Computed values

[ωB97M-V without VV10//ωB97X-D3(BJ)] gaseous GaCl2(OPh), name: dichloro(phenoxo)gallium (remark: not checked against measurements): mean static electronic polarisability = 18.9 Å3
[ωB97M-V without VV10//ωB97X-D3(BJ)] gaseous Al(SiH3)Cl2, name: dichloro(silyl)aluminium (remark: not checked against measurements): mean static electronic polarisability = 12.7 Å3
[ωB97M-V without VV10//ωB97X-D3(BJ)] gaseous RhFCl2, name: dichlorofluororhodium (remark: not checked against measurements): mean static electronic polarisability = 10.2 Å3
[ωB97M-V without VV10//ωB97X-D3(BJ)] gaseous CH2CHO, name: vinoxy radical (remark: not checked against measurements): mean static electronic polarisability = 4.53 Å3